First-principles data

Q: What does PBEsol at r2SCAN's lattice give for a nearest-neighbor C(O)–Vac(O) pair in α-Al₂O₃ (R3̄c) (charge 0, C1 symmetry, local vibrational mode: the 2nd highest of 2, mainly a stretch of Al-C) (remark: its lab check passed, but had no case like this; may lie within the host's longitudinal optical band)?
A: The harm. freq. is 874 cm⁻¹.

Q: What does r2SCAN+rVV10 give for the band of the Mo-O stretch of O bonded to Mo and Si (mixed with the Si-O stretch of O bonded to Mo and Si; motion of the slab's own bonds; one mode per cell) at the reacting site after the step O-H* + MoO2Cl2 → O-MoO2Cl* + HCl on silicon (100)-(2×1) surface with one OH group and one hydrogen atom per dimer and the groups lined up on one side of the row (1.2 nm² cell) (remark: the product may have lower forms)?
A: The harm. freq. is 554 cm⁻¹ and the ω_harm (D in place of H) is 553 cm⁻¹.

Task: estimate the r2SCAN+rVV10 result for a gain peak (mostly the antisymmetric N-C stretch of CH3 bonded to N) in the infrared difference spectrum (after less before, reacting groups only, field normal to the surface, 20 cm-1 line width) of the step Ge-H* + SiMe3(NMe2) → Ge-NMe2* + SiHMe3 on Ge(100)-(2×1), with one H on each dimer atom (1.3 nm² cell) (remark: the product may have lower forms).
Answer: harm. freq. 1180 cm⁻¹

Task: estimate the rev-vdW-DF2 result for the band of the symmetric Si-Cl stretch of Cl bonded to Si (one mode per cell) at the reacting site after the step O-H* + Si2Cl6 → O-Si(SiCl3)Cl2* + HCl (SiCl3 = trichlorosilyl) on amorphous SiO₂ with 4.1 OH/nm² (1.5 nm² cell) (remark: such values missed their lab check in r2SCAN+rVV10; one small patch, and a learned potential made the glass; the product may have lower forms; less sure, as it couples to atoms that were held).
Answer: harm. freq. 458 cm⁻¹

Q: What does PBEsol give for the band of the antisymmetric Hf-O stretch of O bonded to two Hf (mixed with the skeletal bend at Hf bonded to seven O; one mode per cell) at the reacting site before the step (O)2HfCl2* + H2O → (O)2HfCl(OH)* + HCl (earlier: HfCl4 binds at O-H and loses Cl as HCl, then the grafted group loses Cl as HCl to another O-H) on hydroxylated monoclinic HfO2(-111), with 2.3 terminal OH and 2.3 bridging OH per nm² (1.3 nm² cell) (remark: such values missed their lab check in r2SCAN+rVV10)?
A: The harm. freq. is 756 cm⁻¹.

Task: estimate the r2SCAN+rVV10 result for the band of the N-H stretch of hydrogen-bonded NH bonded to two Si (2 modes per cell) on amorphous Si₃N₄ surface carrying 4.3 × 10¹⁴ NH₂/cm² and 4.3 × 10¹⁴ NH/cm² (1.2 nm² cell) (remark: such values missed their lab check in r2SCAN+rVV10; one small patch, and a learned potential made the glass).
Answer: harmonic vibrational frequency (intensity-weighted average) 3447 cm⁻¹ and ω_harm (D in place of H) 2523 cm⁻¹

Task: estimate the HSE06 at r2SCAN's lattice result for Cᵢ in 4H-CSi (4H polytype, charge +2, Cs symmetry, local vibrational mode: the highest of 2, mainly a stretch of C-C).
Answer: harm. freq. 1795 cm⁻¹